DFT results

Crystal; Symmetry; System; Functional; N(E) within ~0.4 eV of EF [states/eV per atom]
Ru2Si; Pnma; Fe substituting for Si, 1 in 8; HSE06; 0.462
ordered ScAs0.25Sb0.75; Cmmm; -; r2SCAN+D3(BJ)-ATM; 0.163